Simulation summary

Within r2SCAN, Cr9 W4 (R-3m, no. 166) is found to have a plasma frequency ω_p of 2.34 eV, a √⟨v_F²⟩ of 2.09 ×10⁵ m/s, a ρ·λ of 21.3 ×10⁻¹⁶ Ω m², a minimum unscreened plasma frequency of 1.90 eV, a maximum plasma frequency of 2.53 eV and a ρ_0λ along the best axis of 19.2 ×10⁻¹⁶ Ω m².
In1 Pd12 Pt3 (P4/mmm, no. 123) was studied in r2SCAN, where its DOS at E_F with SOC equals 1.36 per eV per atom.
Within r2SCAN, ordered Ba0.25Sr0.75Al2 (P3m1, no. 156) is found to have an ε″ (interband, 3 eV) of 13 and an ε″ (interband, 5 eV) of 4.4.
Ge2 La1 Ni4 (R-3m, no. 166) was studied in r2SCAN, where its magnitude of e²qQ/h at the Ge site equals 14.7 MHz and its maximum germanium nuclear quadrupole resonance (NQR) frequency equals 2.45 MHz.
Cu1 La4 Se3 (P2/c, no. 13) was studied in r2SCAN+rVV10, where its enthalpy of formation equals -1.69 eV/atom.
Within r2SCAN, Mn1 Si2 Ti1 (Pbam, no. 55) is found to have an enthalpy of formation of -0.58 eV/atom.
Within r2SCAN+rVV10, ordered Ga0.25Al0.75Sb (P-43m, no. 215) is found to have a volume per atom of 29.0 Å³ per atom.
Ca1 In8 Li4 (I4/mmm, no. 139) was studied in r2SCAN, where its EFG V_zz (Li) equals 0.01 ×10²¹ V/m², its EFG V_zz (Ca) equals 1.09 ×10²¹ V/m², its Ca quadrupolar asymmetry parameter η_Q equals 0.00, its magnitude of e²qQ/h at the Ca site equals 1.08 MHz and its maximum calcium nuclear quadrupole resonance (NQR) frequency equals 0.231 MHz.
Co4 Ni2 Rh3 (C2/m, no. 12) was studied in r2SCAN, where its magnetic moment on the nickel atom equals 0.87 Bohr magnetons.
In1 Sn3 (P-6m2, no. 187) was studied in r2SCAN, where its bare intraband plasma frequency ħω_p equals 9.34 eV, its minimum unscreened ħω_p over polarizations equals 8.80 eV, its lowest plasmon excitation energy equals 12.77 eV, its Q_LSP (−ε′/ε″) at 633 nm equals 2.5, its opaque-surface solar absorptance α_sol equals 11 % and its T_lum (film thickness 10 nm) equals 12 %.
In1 Pd12 Sn3 (P4/mmm, no. 123) was studied in r2SCAN, where its EFG V_zz (In) equals 0.79 ×10²¹ V/m², its In quadrupolar asymmetry parameter η_Q equals 0.00, its magnitude of e²qQ/h at the In site equals 14.8 MHz and its maximum indium nuclear quadrupole resonance (NQR) frequency equals 2.47 MHz.
Within r2SCAN+rVV10, I2 Mg1 N2 (C2/m, no. 12) is found to have a number of electrons in occupied 2p states per N atom of 3.0, a normalized first moment of the occupied N 2p projected density of states about the VBM of -5.29 eV, a number of electrons in occupied 5p states per I atom of 5.6 and a normalized first moment of the occupied I 5p projected density of states about the VBM of -1.41 eV.